Calculated properties

Within PBEsol ΔSCF on r2SCAN+rVV10 geometries, an Al atom (in C4H10Al; bonded to 2 C, and to 2 N of the surface) of reacted AlEt3 (split into C4H10Al (on Al and N) and C2H5 (on Al)) on clean AlN(10-10) (coverage 1.08 per nm²) (remark: its lab check passed, but had no case like this; other products may be lower) is found to have a ΔE_B(Al 2p3/2) relative to the substrate line of 0.88 eV.
A surface Al atom (bonded to 3 O, and to I of the adsorbate; 0.2 Å above the adsorbate-free surface's top heavy atom) beside intact adsorbed HI on bare α-Al2O3(0001) (coverage 0.73 per nm²) was studied in r2SCAN ΔSCF on r2SCAN+rVV10 geometries (remark: its lab check passed, but had no case like this; at best metastable, as a reacted form is lower), where its ΔE_B(Al 2p3/2) relative to the substrate line equals -0.02 eV, its Al 2p3/2 BE shift from the substrate line (initial-state part only) equals -0.24 eV and its final-state contribution to the Al 2p3/2 core-level shift relative to the substrate peak equals 0.22 eV.